Calculated properties

TaW (space group Pm-3m) by PBEsol (remark: doubtful: two programs disagree under PBEsol) → refractive index at 589 nm 2.814, extinction coefficient at 589 nm 2.895, extinction coefficient at 193 nm 3.601
SnCu3 (space group P63/mmc) by PBEsol (remark: doubtful: two programs disagree under PBEsol) → refractive index at 589 nm 2.741, extinction coefficient at 589 nm 4.234
Mn2CoAl (space group F-43m) by PBEsol (remark: doubtful: two programs disagree under PBEsol) → refractive index at 589 nm 5.146, extinction coefficient at 589 nm 5.226
Nb5V5Pd2 (space group Pmmm), 1 + 1 superlattice by r²SCAN (remark: doubtful: two programs disagree under PBEsol) → refractive index at 589 nm 2.923, extinction coefficient at 589 nm 4.083
BiAg2Sb (space group Pma2), (2,2) superlattice by r²SCAN (remark: doubtful) → refractive index at 589 nm 1.845
CoRuMo (space group P63/mmc) by r²SCAN (remark: doubtful: two programs disagree under PBEsol) → refractive index at 589 nm 5.219, extinction coefficient at 589 nm 5.219, extinction coefficient at 193 nm 2.787
CdHgSn2Se2 (space group Pmma), 2 + 2 superlattice by PBEsol (remark: doubtful) → refractive index at 589 nm 3.998
BaSiGe (space group P2/m), 1 + 1 superlattice by PBEsol (remark: doubtful: two programs disagree under PBEsol) → refractive index at 589 nm 3.541